Simulation summary

With DFT (PBE), we obtain for La$_{2}$CoFeO$_{6}$ (space group P4/mmm, tetragonal) a mean atomic volume of 11.4 A^3/atom.